DFT results

[DFT (r2SCAN)] MgZn3Se4 (P-43m, no. 215), tin dopant on a selenium site (Sn_Se), ordered alloy (remark: this charge state isn't settled): Sn–Zn nearest-neighbour bond length for charge +1 = 2.55 Å, off-center displacement of Sn (charge state +1) = 0.61 Å
[r²SCAN on r²SCAN+rVV10 geometries] a-Si3N4 with 4.3 F/nm² and 4.3 NH/nm², O atom (in O2; bonded to O) of reacted O3 (split into O (on N) and O2 (on Si)), surface concentration Γ = 0.86 nm⁻² (remark: one small patch, and a learned potential made the glass; the surface is metastable, as it has a lower form; other products may be lower): O Bader charge (ground state) = -0.20 e
[PBEsol ΔSCF on r²SCAN+rVV10 geometries] hydroxylated (0001) slab of wurtzite ZnO (bridging OH: 5.6 nm⁻²), surface Zn atom (bonded to 3 O, and to N of the adsorbate; 1.2 Å below the adsorbate-free surface's top heavy atom; one of 2 alike) beside the adsorbed product of the step OH* + NH3 → NH2* + H2O, surface concentration Γ = 0.92 nm⁻² (remark: the slab has an unscreened polarization field; the slab's own field lowers the top's lines by roughly 0.2 eV against the substrate's; the product may have lower forms): ΔBE(Zn 2p3/2) vs. the substrate peak = 0.10 eV
[DFT (LDA)] Al0.75Sc0.25N with dual cation substitution by Zn (2.08%) and Zr (2.08%) in the layered-hexagonal (h-BN-type) phase, layers held planar, fully relaxed, single Al34Sc12ZrZnN48 SQS (remark: not checked against measurements): energy relative to the wurtzite-type (B4) structure = 67.0 meV per formula unit
[HSE06 on r²SCAN geometries] amorphous multicomponent oxide with In, Ga and Zn cations in a mole ratio of 1:4:1, Ga atom (bonded to 5 O; to 4 O without the defect; 3.88 Å from the defect) at an O vacancy holding two H (charge 0; as two H on metals; the missing O was bonded to 3 Ga; nearest metals Ga at 2.1 Å, Ga at 2.3 Å, Ga at 2.9 Å, Zn at 3.0 Å and Ga at 3.2 Å) (remark: such values missed their lab check; a learned potential made the glass; includes a lasting rearrangement of the glass): ⁷¹Ga quadrupole coupling constant (C_Q) = -17.9 MHz
[r²SCAN+rVV10] Ru(0001) (clean), band of the scissor of CH2 bonded to C and S (one mode per cell) at the reacting site after the step EtSH → SEt* + H* (EtSH dissociates at a bond to H), cell area 1.0 nm² (remark: not checked against measurements; the product may have lower forms): IR intensity per cell from the dynamic dipole normal to the surface = 0.6 km/mol
[DFT (r2SCAN)] α-Ga2O3:Zr (R-3c) with Zr_Ga on 3.12% of Ga sites, 1.3×10²¹ cm⁻³, periodically repeated neutral dopants, lattice constants fixed at the undoped r2SCAN values, no SOC (remark: not checked against measurements): centre of the Zr d level in the conduction band measured from the top of the valence band = 5.53 eV, lowest energy of the zirconium d level in the conduction band, referenced to the top of the valence band = 5.41 eV, E_top − E_VBM for the Zr d level in the conduction band = 5.70 eV, electron filling of the zirconium d level resonant with the conduction band = 0.0 %, percentage zirconium character of the resonant Zr d level in the conduction band = 68 %
[r²SCAN ΔSCF] wurtzite AlN (P63mc), Ga on Al's site next to Mg on Al's site, charge -1, atom: Ga with 4 N at 1.91 to 1.96 Å, part of the defect (remark: such values missed their lab check, which had only other elements): Ga 2p core-level binding energy shift relative to substitutional Ga on the Al site in charge state 0 = -0.59 eV, initial-state component of the Ga 2p XPS chemical shift, referenced to gallium substituting for aluminum in the 0 charge state = -0.58 eV, Ga 2p XPS shift due to final-state effects (referenced to gallium substituting for aluminum in the 0 charge state) = -0.01 eV
[r²SCAN+rVV10] 2H-MoSe2, titanium interstitial (Ti_i): net atomic charge of Ti from Bader analysis, defect charge state +2 = 1.42 e, net atomic charge of Ti from Bader analysis, defect charge state +1 = 1.29 e
[DFT (r2SCAN)] substitutional nitrogen on the oxygen site in the vicinity of the polar-face 4H-SiC/SiO2 interface, 0.9 Å into a-SiO2 from interface 1, SiO2/4H-SiC(0001) (Si face), 2 Si neighbors (remark: one site in one model; its rebonding leaves an atom further out short of a bond; the same calculation in HSE06 missed its lab check): U_eff (q = 0) = 1.26 eV
[DFT (r2SCAN)] Si2CN4 (Aea2), Pt on Si's site: net atomic charge of Pt from Bader analysis, defect charge state -4 = -0.33 e
[optB86b-vdW on r²SCAN geometries] NbN (P-6m2, no. 187), nickel diffusing by the vacancy mechanism, substitutional on the N site, paired with a N vacancy, chemical potentials limited by the elemental phases or spontaneous vacancy formation, competing compounds neglected (remark: the same calculation in r2SCAN missed its lab check; diffusion in real samples may be far faster): diffusion activation energy at the equilibrium vacancy concentration under Nb-rich conditions = 3.71 eV, diffusion activation energy at the equilibrium vacancy concentration under N-rich conditions = 6.38 eV
[r²SCAN on HSE06 geometries] beta-Ga2O3 (C2/m, no. 12), carbon dopant on an oxygen site adjacent to a zinc dopant on a gallium site (C_O–Zn_Ga), charge 0, spin 1/2, on the Ga site with 4 O at a mean 1.84 Å and the O site with 3 Ga at a mean 1.87 Å, about C1 symmetry, nucleus: Ga with 3 O at 1.84 to 1.88 Å and 1 C at 1.99 Å, 1.99 Å from the atom with the most spin: ⁶⁹Ga quadrupole coupling constant = -32.2 MHz, spin density integrated over the atom's Voronoi cell = 0.017 electrons
[r²SCAN ΔSCF on r²SCAN+rVV10 geometries] Pt(111) (clean surface), surface Pt atom (bonded to 2 H and 9 Pt; 0.1 Å above the adsorbate-free surface's top heavy atom) beside the adsorbed product of the step H2 → H* + H* (H2 dissociates at a bond to H), surface concentration Γ = 0.94 nm⁻² (remark: the program warned about the relaxation's electronic state; the product may have lower forms): Pt 4f7/2 binding energy (referenced to the Fermi level, calibrated to one measured line) = 70.99 eV, ΔBE(Pt 4f7/2) vs. the substrate peak = -0.08 eV, initial-state contribution to the substrate-referenced platinum 4f7/2 binding-energy shift = -0.37 eV, core-hole screening contribution to the Pt 4f7/2 BE shift relative to the substrate signal = 0.29 eV
[rev-vdW-DF2] Ir(hfac)(CO)2 adsorbed on Ir(211) precovered with 1.1 hfac per nm², 1.82 nm² cell, hfac: hexafluoroacetylacetonate: Ir-O bond length of the adsorbed species = 2.23 Å, longest C-F bond length in the adsorbate = 1.36 Å
[DFT (r2SCAN)] Pb2ZrTiO6 (R3m, no. 160), scandium dopant on a lead site (Sc_Pb), substitutional site 3a, coordination number 9 with O ligands, mean bond length at the site 2.77 Å: net atomic charge of Sc from Bader analysis, defect charge state +1 = 2.09 e
[DFT (r2SCAN)] BN (F-43m, no. 216), argon interstitial (Ar_i), in the lowest-energy configuration along its migration path (remark: a rival form or path lies close; not checked against measurements): defect relaxation volume for q = 0 = 19.8 Å3
[r²SCAN ΔSCF on r²SCAN+rVV10 geometries] Ta(110) (clean surface), C atom (in C2H6N; bonded to 3 H and N; one of 2 alike) of the adsorbed product of the step Ti(NMe2)4 → Ti(NMe2)3* + NMe2*, surface concentration Γ = 0.81 nm⁻² (remark: not checked against measurements; the product may have lower forms): core-level C 1s binding-energy shift (relative to C bonded to 3 H and N in gaseous Ti(NMe2)4, a mean over 8 such atoms, after adding the adsorbate-free surface's work function) = -0.45 eV, initial-state part of the C 1s shift (relative to C bonded to 3 H and N in gaseous Ti(NMe2)4, a mean over 8 such atoms, after adding the adsorbate-free surface's work function) = 1.98 eV, final-state (screening) part of the C 1s shift (relative to C bonded to 3 H and N in gaseous Ti(NMe2)4, a mean over 8 such atoms, after adding the adsorbate-free surface's work function) = -2.43 eV
[hybrid DFT (HSE06)] monoclinic ZrO2, nickel dopant on a zirconium site (Ni_Zr), charge +1, spin 1/2, about C1 symmetry, nucleus: Zr with 7 O at 2.04 to 2.42 Å, 2.42 Å from the atom with the most spin (remark: not checked against measurements; a lower, rearranged state exists): ⁹¹Zr nuclear quadrupole coupling constant (NQCC) = -48.8 MHz, electric field gradient asymmetry parameter = 0.48
[HSE06 ΔSCF on r²SCAN geometries] amorphous In-Ga oxide (In:Ga = 1:5), O atom (neighbours Ga at 1.88 Å (which has 4 O), Ga at 1.88 Å (4 O), Ga at 1.94 Å (4 O)), defect-free, quenched sample 5 (remark: not checked against measurements; a learned potential made the glass): O 1s XPS binding energy shift vs. the mean over O atoms in the defect-free film = 0.53 eV
[LC-ωPBE-D3(BJ)/SMD//B3LYP-D4] the aqueous cleavage of the Ge-Ge bond of Ge(GeH3)(OH)2-GeH3 (a cluster model of germanium) by OH⁻, no further explicit waters, etchant at 1 mol/L, associative path (remark: this method missed its lab check; the change with temperature is unreliable; with so few waters the barrier may be far off; ωB97M-V's barriers for Ge and SiGe are far above those from measured etch rates): log10 of the reaction rate per bond in 1/s from the Eyring equation at 80 °C with 1 M etchant = 4.7
[ωB97M-V//ωB97X-D3(BJ)] gas-phase dissociative electron attachment e⁻ + ScCl2(NMe2) → ScCl(NMe2) + Cl⁻ (remark: not checked against measurements): 0 K thermochemical threshold energy = 1.80 eV
[hybrid DFT (HSE06)] zircon-type ZrSiO4, phosphorus dopant on a silicon site adjacent to a zirconium vacancy (P_Si–V_Zr), lowest-energy configuration for each charge state (remark: not checked against measurements): relaxation volume in charge state -1 with the Fermi level at the valence band maximum = 4.3 Å3, relaxation volume ΔV_rel of the -1 charge state, Fermi energy at the conduction band edge = -0.1 Å3, slope of defect formation energy vs. (001) biaxial tensile strain, charge state -1, Fermi level at VBM = -63 meV/%, rate of change of the formation energy with uniaxial-stress tensile strain along [100], q = -1, Fermi energy at the valence band edge, lowest value over orientations = -112 meV/%, upper limit over orientations of the formation energy vs. tensile strain slope, uniaxial stress along [100], charge -1, Fermi energy at the valence band edge = 51 meV/%
[hybrid DFT (HSE06)] rutile SnO2, rhodium dopant on a tin site (Rh_Sn), lowest-energy configuration for each charge state (remark: the supercell may bias an open shell's anisotropy; not checked against measurements): hydrostatic strain-induced shift in formation energy for charge state q = 0 at ΔV/V = -1.5% = -101 meV, hydrostatic strain-induced shift in formation energy for charge state q = 0 at ΔV/V = +1.5% = 97 meV, formation energy at -2% (001) biaxial strain relative to the unstrained crystal, q = 0 = -197 meV, formation energy at +2% (001) biaxial strain relative to the unstrained crystal, q = 0 = 178 meV, strain-induced shift in formation energy for charge state q = 0, uniaxial stress along [100], ε = -1% = -20 meV, strain-induced shift in formation energy for charge state q = 0, uniaxial stress along [100], ε = +1% = 19 meV